Simulation summary

BaIn2O4 [I4/mmm, tetragonal] was studied in TASK, where its me* equals 0.35 mₑ.